Task: estimate the WC result for SiC in #156.
Answer: lowest Γ-point phonon frequency excluding acoustic modes (imaginary reported as negative) 164.4 cm-1

Task: estimate the PET-OMAD-S (machine-learned potential) result for In5PSb4 in #160.
Answer: lowest Γ-point phonon frequency excluding acoustic modes (imaginary reported as negative) 26.49 cm-1, direction-averaged lattice contribution to the thermal conductivity at 300 K 7.269 W/mK, basal-plane (⊥ c) lattice thermal conductivity at T = 300 K 7.779 W/mK and directionally averaged lattice thermal conductivity at 300 K without isotope scattering 7.294 W/mK

Q: What does HSE06+D3(BJ) give for ZrSn2S2Se4 in P3m1 (+2.4% uniaxial strain along [0001])?
A: The lowest Γ-point phonon frequency excluding acoustic modes (imaginary reported as negative) is 21.64 cm-1.

Task: estimate the r²SCAN result for Ni4W in #87 (under uniaxial strain of +2% in the [100] direction).
Answer: lowest Γ-point phonon frequency excluding acoustic modes (imaginary reported as negative) 177.9 cm-1

Task: estimate the rVV10 result for SiBiSe3 in #148.
Answer: lowest Γ-point phonon frequency excluding acoustic modes (imaginary reported as negative) 28.63 cm-1

Q: What does HSE06+D3(BJ) give for CB4Cl6O in #160 (at 3 GPa)?
A: The lowest Γ-point phonon frequency excluding acoustic modes (imaginary reported as negative) is 40.77 cm-1.

Q: What does MACE-MPA-0 (machine-learned potential) give for MgLiCsO2 in #12?
A: The lowest Γ-point phonon frequency excluding acoustic modes (imaginary reported as negative) is 34.51 cm-1.

Task: estimate the r²SCAN result for B1 ZnO (under uniaxial strain of -0.5% in the [001] direction).
Answer: lowest Γ-point phonon frequency excluding acoustic modes (imaginary reported as negative) 233.1 cm-1

Task: estimate the PBEsol result for Hf2Ru6B in Fm-3m.
Answer: lowest Γ-point phonon frequency excluding acoustic modes (imaginary reported as negative) 85.29 cm-1, EPC constant λ 1.059 and electron MFP at 300 K 2.650 nm

Task: estimate the PET-OMat-S (machine-learned potential) result for Co7Rh in #225 (in the unit cell of RhCu7).
Answer: lowest Γ-point phonon frequency excluding acoustic modes (imaginary reported as negative) 84.43 cm-1

Task: estimate the PBEsol result for Al4In2N5P in #156 (in the unit cell of Ga2Al4N5P).
Answer: lowest Γ-point phonon frequency excluding acoustic modes (imaginary reported as negative) 23.82 cm-1

Task: estimate the SevenNet-0 (machine-learned potential) result for TiLuSbO6 in #149.
Answer: lowest Γ-point phonon frequency excluding acoustic modes (imaginary reported as negative) 100.6 cm-1